DFT results

HfNbC₂ (P4/mmm) by PBEsol -> lattice constant a 3.199 Å, lattice constant c 4.520 Å
gamma-TiAl (P4/mmm), Zr replacing Ti, dopant: Zr, 6.25% by PBEsol -> lattice constant a 2.809 Å, lattice constant c 4.049 Å, mean distance from the doped site to its 12 nearest neighbours 2.870 Å, change in volume per atom 1.233 %
GeTe3S (Cm) by rev-vdW-DF2 -> lattice constant a 12.68 Å, lattice constant b 4.017 Å, lattice constant c 12.31 Å, density 5.568 g/cm³, mean distance to the nearest neighbour 2.728 Å, β of the conventional cell 112.0 °
Sc3MgC (Pm-3m) by PBEsol -> lattice constant a 4.573 Å, density 2.972 g/cm³, mean distance to the nearest neighbour 2.476 Å, mean distance from Mg to its 12 nearest neighbours 3.234 Å
Ti₄S₂Se₃Te₃ (P3m1), As replacing Te (site 3 of 3), on 1 of 9 sublattice sites by PBE+D3(BJ) -> lattice constant a 3.448 Å, lattice constant c 25.61 Å, mean distance from the doped site to its 3 nearest neighbours 2.704 Å, change in volume per atom -1.513 %
K3NbO8 (I-42m) by r2SCAN -> lattice constant a 6.809 Å, lattice constant c 7.764 Å; vs experimental value: a = 6.79, c = 7.88 Å (K3CrO8 type)
Ba₃AlNbO₇ (I4mm) by PBEsol -> lattice constant a 3.980 Å, lattice constant c 21.87 Å
Si₂CGe (P3m1) by PBEsol -> lattice constant a 3.413 Å, lattice constant c 5.937 Å, density 3.904 g/cm³, mean distance to the nearest neighbour 2.031 Å, shortest distance between two atoms 1.907 Å
In3GaSe3S (P3m1), Si substituting for Ga, 1 in 4 by PBE+D3(BJ) -> lattice constant a 3.934 Å, lattice constant c 16.41 Å, mean distance from the doped site to its 4 nearest neighbours 2.449 Å, change in volume per atom -0.188 %
Pt₃PdSi₄ (Pm), Co replacing Pt (site 2 of 3), 16.7% Co-doped, at a (010) biaxial strain of +1.5% (ordered structure's axes) by LDA -> lattice constant a 5.622 Å, lattice constant b 3.414 Å, lattice constant c 6.016 Å, mean distance from the doped site to its 10 nearest neighbours 2.576 Å, change in volume per atom -2.529 %
PdNiGeSi (P2₁) by r2SCAN -> lattice constant a 4.563 Å, lattice constant b 4.379 Å, lattice constant c 5.689 Å, density 7.773 g/cm³, mean distance to the nearest neighbour 2.375 Å, β of the conventional cell 92.54 °
Ga₄Al₃As₇ (R3m), Si replacing Al (site 2 of 3), on 1 of 9 sublattice sites by r2SCAN -> lattice constant a 4.018 Å, lattice constant c 68.60 Å, mean distance from the doped site to its 4 nearest neighbours 2.406 Å, change in volume per atom 0.034 %
MoCrS₂Se₂ (P3m1) by rev-vdW-DF2 -> lattice constant a 3.183 Å, lattice constant c 12.64 Å
ThAgPO, (100)-oriented film, with a thickness of about 8 Å, orientation given in the ordered crystal's own axes by PBEsol -> lattice constant a 3.950 Å, lattice constant b 8.591 Å, mean distance to the nearest neighbour 2.387 Å, height between the outermost atoms 5.991 Å
RuCoPtNi (P4mm) by PBEsol -> lattice constant a 2.625 Å, lattice constant c 7.141 Å, density 13.97 g/cm³, mean distance to the nearest neighbour 2.547 Å, shortest distance between two atoms 2.510 Å
YRuBi (F-43m) by PBE -> lattice constant a 6.667 Å